DFT results

r2SCAN+rVV10 run on α-cristobalite SiO2(101) surface with 4.9 single silanol groups per nm², band of the twist of CH2 bonded to C and O (mixed with the rock of CH3 bonded to C; one mode per cell) at the reacting site after the step O-H* + SiMe3(OEt) → O-SiMe2(OEt)* + CH4, 1.6 nm² surface cell (remark: not checked against measurements; the product may have lower forms) finished: out-of-plane IR intensity per cell = 0.0 km/mol
DFT (PBEsol) run on Si(100)-(2×1):H with one H bonded to each Si of every dimer, band of the bend of CH bonded to two C and Hf (mixed with the C-C stretch of CH bonded to two C and Hf; the highest in wavenumber of 6 such; one mode per cell) at the reacting site after the step Si-H* + Hf(MeCp)2Me(OMe) → Si-Hf(MeCp)2(OMe)* + CH4, 1.2 nm² surface cell (remark: not checked against measurements; the product may have lower forms) finished: out-of-plane IR intensity per cell = 0.1 km/mol
rev-vdW-DF2 run on a-InGaZnO4 with 6.9 surface OH sites per nm², band of the O-H stretch of hydrogen-bonded OH bonded to Ga and In (the lower in wavenumber of 2 such; one mode per cell) at the reacting site before the step O-H* + O-WF5* → (O)2WF4* + HF (earlier: WF6 binds at O-H and loses F as HF), 1.2 nm² surface cell (remark: not checked against measurements; one small patch, and a learned potential made the glass) finished: out-of-plane IR intensity per cell = 11 km/mol
rev-vdW-DF2 run on hydroxylated (-111) face of monoclinic-phase HfO2 with singly coordinated OH at 2.3 nm⁻² and bridging OH at 2.3 nm⁻², band of the O-H stretch of hydrogen-bonded OH bonded to two Hf (the lower in wavenumber of 2 such; one mode per cell) at the reacting site after the step O-H* + MoF6 → O-MoF5* + HF, 1.3 nm² surface cell (remark: not checked against measurements; other bonds also changed, which the equation doesn't show; the product may have lower forms) finished: out-of-plane IR intensity per cell = 30 km/mol
r2SCAN+rVV10 run on adsorbate-free β-Si3N4(0001) surface, band of the C-H stretch of CH3 bonded to N (the lower in wavenumber of 2 such; one mode per cell) at the reacting site after the step SiMe3(NMe2) → SiMe3* + NMe2*, 1.5 nm² surface cell (remark: not checked against measurements; the product may have lower forms) finished: out-of-plane IR intensity per cell = 18 km/mol
DFT (PBEsol) run on bare Ru(0001), band of the bend of CH bonded to two C and two Ru (mixed with the bend of CH bonded to two C and Ru; the higher in wavenumber of 2 such; one mode per cell) at the reacting site before the step C5H5* → C5H4* + H* (earlier: Cp is adsorbed alone), 1.0 nm² cell (remark: not checked against measurements) finished: out-of-plane IR intensity per cell = 0.3 km/mol
rev-vdW-DF2 run on Ir(111) with fcc-site O at one-quarter-monolayer coverage in a (2×2) arrangement, band of the antisymmetric Pt-C stretch of CH bonded to two C and Pt (mixed with the skeletal bend at CH bonded to two C and Pt; one mode per cell) at the reacting site after the step Pt(MeCp)Me3 → C9H15Pt* + H* (Pt(MeCp)Me3 dissociates at a C-H bond of the ring's methyl), 1.0 nm² surface cell (remark: not checked against measurements; the product may have lower forms) finished: out-of-plane IR intensity per cell = 0.2 km/mol